Computed values

Compound	System	Method	Remark	Result
substrate-free Hf0.5Zr0.5O2 film 8 cation layers thick, cut parallel to the (010) plane of the monoclinic P21/c crystal	alternating Hf/Zr atomic layers, clean surfaces	HSE06 on r²SCAN+rVV10 geometries	not checked against measurements	surface energy per unit area (mean of both faces) 1.38 J/m2; total energy relative to the bulk m-phase (P21/c) 285.5 meV per cation; magnitude of the vacuum-level offset between the two faces 0.04 eV
gaseous Mo(cod)(CO)2	name: dicarbonyl(1,5-cyclooctadiene)molybdenum	binary-encounter-Bethe (BEB) theory on Hartree-Fock orbitals with an ωB97M-V threshold	not checked against measurements; Hartree-Fock's electronic state may differ from DFT's	electron collisional ionisation rate coefficient in a Maxwellian plasma with kT_e = 2 eV 1.9e-15 m³/s; electron collisional ionisation rate coefficient in a Maxwellian plasma with kT_e = 3 eV 1e-14 m³/s; electron collisional ionisation rate coefficient in a Maxwellian plasma with kT_e = 5 eV 4.9e-14 m³/s; electron collisional ionisation rate coefficient in a Maxwellian plasma with kT_e = 10 eV 2.2e-13 m³/s
Sr4Ti3O10 member of the Ruddlesden-Popper homologous series	(001) film at 0% biaxial strain, space group Cmce, the ideal Ruddlesden-Popper cell's axes a ≤ b, single domain at 0 K and fixed strain	r²SCAN+rVV10 with PBEsol's Born charges and ε∞	this method missed its lab check; its symmetry isn't settled	min. principal dielectric constant (static) 37.8; intermediate principal value of the static permittivity tensor 253; static dielectric constant ε_s (largest principal component) 266
atomic I adsorbed on Si-terminated C54-TiSi2(111)	-	rev-vdW-DF2	this method missed its lab check	adsorption energy (negative values indicate binding) -2.46 eV; formation energy w.r.t. HI(g) + H2(g) -1.33 eV